Simulation summary

compound  symmetry  case  theory  remark  result  lab value
berndtite (SnS2)  P-3m1  2D slab, 2 layers  PBE+D3(BJ)  -  E_vac − E_CBM 5.2 eV  SnS2 (P-3m1): electron affinity = 4.2 eV
tetragonal Li4NF  I41/a  (001) surface plane, 4.9 Å film  GGA-PBE  -  ionization energy 2.5 eV  -
monoclinic Sc4SeTe5  Cm  2D slab, 1 layer  vdW-DF  doubtful: it includes the strain energy of another functional's geometry  E_f -1.2 eV/atom  -
monoclinic FeNiGeSi  P21  (100) surface plane, 4.5 Å film  SevenNet-0 (machine-learned potential)  -  surface energy 0.8 J/m²  -
trigonal In4P3Sb  P3m1  neutral In vacancy (V_{In}) (site 3 of 4), 32-atom cell  r²SCAN  doubtful: the moment doesn't fit the electron count, so bands are partly filled on this k-mesh  net spin magnetic moment per cell 1.22 μB; largest single-site spin moment (m_max) 0.430 μB  -
orthorhombic YAlGe  Cmcm  (010) surface plane, 10.3 Å film  GGA-PBE  doubtful  density of electronic states g(E) within roughly 0.2 eV on either side of the Fermi level 0.392 states/eV per atom  -
WGeSi  Cmmm  -  r²SCAN  -  density of electronic states g(E) within roughly 0.2 eV on either side of the Fermi level 0.141 states/eV per atom  -
quartz-type GeO2  -  (0001) surface plane, 9.6 Å film  HSE06  -  E_vac − E_CBM 4.5 eV  -
monoclinic Be2Br3Cl  Cm  -  r2SCAN+rVV10  -  hole conductivity effective mass (directional harmonic mean) 3.204 m₀  -
orthorhombic Cd2Zn2Se3S  Fmm2  -  PW91  -  hole conductivity effective mass (directional harmonic mean) 0.219 m₀  -
RhCo  R-3m  (10-11) surface, 6.7 Å film  GGA-PBEsol  -  density of electronic states g(E) within roughly 0.2 eV on either side of the Fermi level 1.498 states/eV per atom; spin polarisation of the electronic states near the Fermi level -18.30 %; largest single-site spin moment (m_max) 1.799 μB  -
hexagonal HfWN2  P-6m2  neutral C interstitial (C_{i}), 36-atom cell  GGA-PBE  -  density of electronic states g(E) within roughly 0.4 eV on either side of the Fermi level 0.218 states/eV per atom  -
ZrSnS2Se2  -  sheet  revPBE  doubtful  vacuum work function 5.7 eV  -
Li3Mg  Fm-3m  -  GGA-PBEsol  -  average volume per atom 20 Å³ per atom  -
orthorhombic Ag2GeS3  Cmc21  (010) surface plane, 6.9 Å film  GGA-PBE  doubtful: it includes the strain energy of another functional's geometry  surface energy 0.2 J/m²  -
L11 PtPd  R-3m  -  LDA  doubtful  density of electronic states g(E) within roughly 0.4 eV on either side of the Fermi level 1.549 states/eV per atom  -